Compound & Space group & System & Functional & Result \\
\hline
Cr$_{9}$Ru$_{4}$ & R-3m, #166 & - & r2SCAN+rVV10 & density of states within about 0.4 eV of the Fermi level 0.974 states/eV per atom \\
Sc$_{6}$FeZn$_{5}$ & C2/m, #12 & - & WC & density of states within about 0.4 eV of the Fermi level 0.721 states/eV per atom \\
Co2AuSe4 & I41/amd & Te substituting for Se, 1 in 16 & optB88-vdW & density of states within about 0.4 eV of the Fermi level 0.445 states/eV per atom \\
WRhAl2 & Cmmm & - & WC & density of states within about 0.4 eV of the Fermi level 0.547 states/eV per atom \\
TaW5Mo2 & I4/mmm & neutral W vacancy (next to 8 W), 32-atom cell & GGA-PBEsol & density of states within about 0.4 eV of the Fermi level 0.516 states/eV per atom \\
Ba$_{2}$AuCuAs$_{2}$ & P-6m2, #187 & Cd$_{Cu}$, 1 in every 4 substituted & HSE06 hybrid DFT & density of states within about 0.4 eV of the Fermi level 0.266 states/eV per atom \\
Pt6Cu5 & P1 & Mn substituting for Cu (site 4 of 5), 1 in 15 & HSE06 hybrid DFT & density of states within about 0.4 eV of the Fermi level 0.430 states/eV per atom; spin polarisation near the Fermi level -1.45 %; net spin moment of the cell 5.293 μB; largest spin moment on one atom 4.353 μB \\
In$_{5}$Sn$_{2}$ & C2/m, #12 & neutral V$_{Sn}$, cell size N$_{atoms}$ = 28 & GGA-PBEsol & density of states within about 0.4 eV of the Fermi level 0.467 states/eV per atom \\
Sc6SiS5 & C2/m & In substituting for Si, 1 in 4 & GGA-PBEsol & density of states within about 0.4 eV of the Fermi level 0.435 states/eV per atom \\
ordered Sn$_{0.125}$Ge$_{0.25}$Si$_{0.625}$ & P3m1, #156 & Co$_{Si}$ (site 4 of 10), 1 in every 30 substituted & HSE06 hybrid DFT & density of states within about 0.4 eV of the Fermi level 0.102 states/eV per atom \\
Mg8YZn4 & C2/m & neutral Y vacancy, 52-atom cell & r2SCAN-L & density of states within about 0.4 eV of the Fermi level 0.366 states/eV per atom \\
SrHfIr2Al & I-4m2 & - & GAM & density of states within about 0.4 eV of the Fermi level 0.534 states/eV per atom \\
BaCaMg & C2/m, #12 & La$_{Ca}$, 1 in every 12 substituted & TM & density of states within about 0.4 eV of the Fermi level 1.290 states/eV per atom \\
SrLaAg$_{2}$Ge$_{2}$ & P-3m1, #164 & neutral V$_{Ag}$, cell size N$_{atoms}$ = 24 & r2SCAN+SOC & density of states within about 0.4 eV of the Fermi level 0.611 states/eV per atom \\
Ti$_{2}$ZnGa & P4/mmm, #123 & - & r2SCAN+SOC & density of states within about 0.4 eV of the Fermi level 0.790 states/eV per atom \\
YPd$_{4}$Al$_{3}$ & R-3m, #166 & - & r2SCAN meta-GGA & density of states within about 0.4 eV of the Fermi level 0.383 states/eV per atom \\